Computed values

| crystal | symmetry | case | theory | remark | resistivity of a 5 nm wide square wire at 295 K [μΩ·cm] | resistivity of a 10 nm wide square wire at 295 K [μΩ·cm] | resistivity of a 20 nm wide square wire at 295 K [μΩ·cm] |
|---|---|---|---|---|---|---|---|
| AuNi2Sn4 | R-3m, rhombohedral | (10-10) top surface, current in that plane and perpendicular to [-12-10], single crystal with fully diffuse surfaces | r2SCAN + a Boltzmann size-effect model | not checked against measurements; its bulk resistivity comes from a calculation that missed its lab check | 95.3 | 55.8 | 36.2 |